First-principles data

rhombohedral InHgAsSe (R3m) was studied in HSE06, where its valence band complexity factor N_v*K* from HSE06 equals 1.0, its HSE06 hole effective mass along the lightest direction equals 0.23 m_e, its largest principal hole effective mass (HSE06) equals 0.87 m_e, its smallest HSE06 direct gap between the top two valence bands near the band edge equals 0.07 eV, its assured HSE06 complexity factor for holes equals 1.0 and its assured valence-band density of states effective mass at the HSE06 level equals 0.31 m_e.